Compound; Space group; System; Method; Remark; Result
tetragonal RbCuScN2; P-4m2; +3% uniaxial strain along [100]; SevenNet-l3i5 (machine-learned potential); -; "strain energy per atom 3.899 meV atom⁻¹; tension-positive uniaxial stress 2.169 GPa"
tetragonal In6P3As2Sb; P-4m2; +1.5% shear strain between [100] and [001]; DFT-PBEsol; -; "strain energy per atom 0.674 meV atom⁻¹; τ 0.522 GPa"
chromite (FeCr2O4); -; +2% biaxial strain in the (001) plane, other dimensions held; MACE-MPA-0 (machine-learned potential); -; "strain energy per atom 10.82 meV atom⁻¹; average in-plane stress (tensile positive) 7.500 GPa"
rhombohedral Pb5S3Se2; R-3m; +1.5% biaxial strain in the (0001) plane; RPBE; -; "strain energy per atom 2.941 meV atom⁻¹; average in-plane stress (tensile positive) 1.076 GPa"
HgBr2; P42/nmc; -2% biaxial strain in the (001) plane; rev-vdW-DF2; -; "strain energy per atom 1.443 meV atom⁻¹; average in-plane stress (tensile positive) -0.344 GPa"
Bi2Sb4Se6Te3; -; 2D sheet, +1.2% biaxial strain in its plane; PET-OMat-S (machine-learned potential); -; "strain energy per atom 1.930 meV atom⁻¹; average in-plane stress (tensile positive) 0.820 N/m"
trigonal Mo2STe3; P-3m1; -1.5% biaxial strain in the (0001) plane; rev-vdW-DF2; -; "strain energy per atom 5.941 meV atom⁻¹; average in-plane stress (tensile positive) -2.662 GPa"
rhombohedral CdZnSe2; R3m; +1.5% biaxial strain in the (0001) plane; Stillinger-Weber (force field); -; "strain energy per atom 4.512 meV atom⁻¹; average in-plane stress (tensile positive) 1.892 GPa"
cubic Laves phase Au2Pb; -; +2% biaxial strain in the (001) plane; revPBE; doubtful; strain energy per atom 3.595 meV atom⁻¹
Si7Ge; P-43m; +1.2% biaxial strain in the (001) plane; DFT-r2SCAN; -; "strain energy per atom 3.204 meV atom⁻¹; average in-plane stress (tensile positive) 2.082 GPa"
orthorhombic carbon dioxide; Ima2; -1% biaxial strain in the (010) plane; MACE-MPA-0 (machine-learned potential); -; "strain energy per atom 1.799 meV atom⁻¹; average in-plane stress (tensile positive) -3.036 GPa"
Cu2TlSe2; I4/mmm; -1.5% uniaxial strain along [100]; PET-OMat-S (machine-learned potential); -; "strain energy per atom 0.717 meV atom⁻¹; tension-positive uniaxial stress -0.721 GPa"
orthorhombic MoCr2Si6; C222; -2.4% biaxial strain in the (001) plane, other dimensions held; DFT-PBE; -; "strain energy per atom 23.01 meV atom⁻¹; average in-plane stress (tensile positive) -12.98 GPa"
WMoO6; P4mm; -1.5% biaxial strain in the (001) plane, other dimensions held; PET-MAD-S 1.6 (machine-learned potential); -; "strain energy per atom 8.677 meV atom⁻¹; average in-plane stress (tensile positive) -6.739 GPa"
rhombohedral TiTa6; R-3; +1.5% biaxial strain in the (0001) plane; PET-OMat-S (machine-learned potential); -; "strain energy per atom 4.315 meV atom⁻¹; average in-plane stress (tensile positive) 2.585 GPa"
hexagonal manganese diboride; P6/mmm; -3.6% biaxial strain in the (11-20) plane; MACE-MPA-0 (machine-learned potential); not the ground state; "strain energy per atom 30.58 meV atom⁻¹; average in-plane stress (tensile positive) -20.33 GPa"